ScFePd (Imma) | DFT-PBE | density of states N(E) averaged over approximately EF ± 0.2 eV 0.907 states/eV per atom | spin polarization near the Fermi level -42.53 % | maximum local spin moment 2.420 μB
Co3Rh3MoTi (P4mm) | SCAN | density of states N(E) averaged over approximately EF ± 0.2 eV 0.612 states/eV per atom
δ-tantalum nitride | r2SCAN+rVV10 | density of states N(E) averaged over approximately EF ± 0.2 eV 0.395 states/eV per atom
GeBiSbTe4 (R3m), +1.6% uniaxial strain along [1-100], other dimensions held | DFT (LDA) (remark: doubtful) | density of states N(E) averaged over approximately EF ± 0.2 eV 0.227 states/eV per atom
ZrSiCSn (Pmm2), on the lattice of GeSiCSn | DFT-r2SCAN | density of states N(E) averaged over approximately EF ± 0.2 eV 0.590 states/eV per atom | Fermi velocity averaged over the Fermi surface 3.611 10⁵ m/s
Sn2NiCu5 (Pmm2), +2.4% uniaxial strain along [001] | DFT-PBEsol | density of states N(E) averaged over approximately EF ± 0.2 eV 0.339 states/eV per atom | uniaxial stress (+ tensile, − compressive) 2.227 GPa
Zr4HfN5 (Immm) | DFT-r2SCAN | density of states N(E) averaged over approximately EF ± 0.2 eV 0.307 states/eV per atom
Bi2Ag2Au (Cmce) | DFT-r2SCAN | density of states N(E) averaged over approximately EF ± 0.2 eV 0.419 states/eV per atom
gold monosulfide (Fm-3m) | DFT-PBEsol | density of states N(E) averaged over approximately EF ± 0.2 eV 0.443 states/eV per atom | Fermi velocity averaged over the Fermi surface 10.34 10⁵ m/s | energy difference ΔE with respect to the wurtzite phase -68.07 meV/atom
PbFe2SnO6 (Fm-3m) | DFT (LDA) | density of states N(E) averaged over approximately EF ± 0.2 eV 0.369 states/eV per atom | spin polarization near the Fermi level 6.39 % | maximum local spin moment 2.908 μB
WMnP2Br2 (P-6m2), on the lattice of WMoP2Br2 | DFT-PBE | density of states N(E) averaged over approximately EF ± 0.2 eV 0.668 states/eV per atom | spin polarization near the Fermi level -13.76 % | maximum local spin moment 4.541 μB
MoWN2 (P6_3/mmc), +0.8% biaxial strain in the (0001) plane | rSCAN | density of states N(E) averaged over approximately EF ± 0.2 eV 0.342 states/eV per atom